First-principles data

Nb4VW5 (P4/mmm); r²SCAN; Fermi-level density of states g(E_F) in the presence of SOC 0.66 per eV per atom; cohesion energy calculated with SO coupling 6.81 eV/atom
PdPt₅Sn₂ (Pbam, orthorhombic); r²SCAN; avg. Bader charge (Pd) -0.14 e; avg. Bader charge (Pt) -0.45 e; avg. Bader charge (Sn) 1.19 e
YBi3O6 (R-3); r²SCAN; single-crystal elastic constant C11 94.0 GPa; single-crystal elastic constant C12 19.2 GPa; single-crystal elastic constant C13 39.8 GPa; single-crystal elastic constant C33 102 GPa; single-crystal elastic constant C44 33.0 GPa; single-crystal elastic constant C14 0.2 GPa
Rb₃NI (P1̄, triclinic); r2SCAN+rVV10; distance between nearest nitrogen atoms 1.20 Å; closest Rb–N contact distance 2.87 Å; closest Rb–I contact distance 3.58 Å
USeI (Pmmn, orthorhombic); r2SCAN+rVV10; electron m* (∥ b) 1.6 m₀; electron m* (∥ a) 2.4 m₀; effective electron mass in the c direction 5.0 m₀
Fe2CoAl2B2 (Cmmm); r²SCAN; distance between nearest boron atoms 1.76 Å; closest Fe–B contact distance 2.12 Å; closest Al–B contact distance 2.31 Å; closest Co–Al contact distance 2.46 Å
C₁₀H₈BrNO₃ (P2₁, monoclinic); r2SCAN+rVV10; DOS effective mass m_d* of the conduction band 5.8 m₀; N_c at 300 K 3.5e+20 per cm³; energy distance from the lowest conduction band to the next 0.17 eV; hole effective mass 3.6 m₀; m_dh* 3.3 m₀; effective density of states at the valence band edge at 300 K 1.5e+20 per cm³
BaSr₂(BO₃)₂ (C2/m, monoclinic); r²SCAN; CBM effective mass 0.68 m₀
C₁₄H₂₂N₈O₁₂ (P1̄, triclinic); r2SCAN+rVV10; energy above hull (E_hull) 453 meV per atom; cohesive energy of the solid 4.40 eV/atom; crystallographic density D_x 1.64 g/cm³
Ti₆MnRh₅ (Cmmm, orthorhombic); r²SCAN; heat of formation -0.7 eV/atom
Ba₃Sr₃As₄P₂ (P6̄2m, hexagonal); r2SCAN+rVV10 shifted to the HSE06 gap; refractive index perpendicular to the c axis at 589 nm 2.91; refractive index at 589 nm for light polarized along c 4.00
C35H38O5 (P1); r2SCAN+rVV10 shifted to the HSE06 gap; long-wavelength limit of the optical refractive index n_∞ 1.73; high-frequency relative permittivity 3.01; index of refraction at 589 nm 1.77; long-wavelength Δn 0.140; double refraction for 589 nm light 0.154; Abbe number V_d 30
ErPdGa (Pnma, orthorhombic); r²SCAN; heat of formation -1.0 eV/atom
Hf₃NiPd₃As₄ (Pm, monoclinic); r²SCAN; single-crystal elastic constant C44 58.1 GPa; single-crystal elastic constant C55 42.6 GPa; single-crystal elastic constant C66 70.1 GPa; single-crystal elastic constant C15 1.4 GPa; single-crystal elastic constant C25 4.2 GPa; single-crystal elastic constant C35 3.8 GPa
Li3PrAs2 (P-3m1); r2SCAN shifted to the HSE06 gap (remark: 4f levels left out); calculated absorption onset relative to the band gap 0.80 eV; E_onset (direct absorption, α = 10/μm) 1.55 eV; direct optical absorption coefficient α at λ = 589 nm 26 per μm; ideal solar cell efficiency for a 0.5 μm thick absorber with direct absorption only 7.3 %
YScCTe (P6̄m2, hexagonal); r²SCAN; Fermi-level density of states g(E_F) in the presence of SOC 0.14 per eV per atom
FeNi₂Ir (I4̄m2, tetragonal); r²SCAN; magnitude of m_s(Fe) with SOC 3.11 μ_B
Ca₈Pt₂Au₃ (Cmmm, orthorhombic); r²SCAN; CIE L* 85; CIE 1976 a* coordinate 1; CIELAB b* 12; metric chroma C*_ab 12
Tl₂Ra₃O₅Cl₂ (I4/mmm, tetragonal); r²SCAN; single-crystal elastic constant C11 111 GPa; single-crystal elastic constant C12 76.3 GPa; single-crystal elastic constant C13 37.1 GPa; single-crystal elastic constant C33 82.4 GPa; single-crystal elastic constant C44 21.4 GPa; single-crystal elastic constant C66 47.2 GPa
Ca₃Ag₇Zn₂ (R3̄m, rhombohedral); r²SCAN; closest Ag–Zn contact distance 2.67 Å; distance between nearest silver atoms 2.82 Å; closest Ca–Zn contact distance 3.27 Å; closest Ca–Ag contact distance 3.28 Å
Ni₉Cu₂Zn (P4/mmm, tetragonal); r²SCAN; spectral width of the indefinite-permittivity range 0.00 eV; mean ε2 over 800–2500 nm (interband only, no Drude term) 43
TlSrBr3 (P21/m); r2SCAN+rVV10; calculated band gap 3.9 eV
NbPd₅Zn (P4/mmm, tetragonal); r²SCAN; absorptive part of the interband relative permittivity at 0.5 eV 6.1; absorptive part of the interband relative permittivity at 0.75 eV 8.0; absorptive part of the interband relative permittivity at 1 eV 15; absorptive part of the interband relative permittivity at 1.25 eV 20; absorptive part of the interband relative permittivity at 1.5 eV 27; absorptive part of the interband relative permittivity at 2 eV 46
MgCl2·6H2O (C2/m); r2SCAN+rVV10; DOS effective mass m_d* of the conduction band 0.46 m₀; N_c at 300 K 7.8e+18 per cm³; energy distance from the lowest conduction band to the next 2.50 eV; hole effective mass 4.5 m₀; m_dh* 6.9 m₀; effective density of states at the valence band edge at 300 K 4.5e+20 per cm³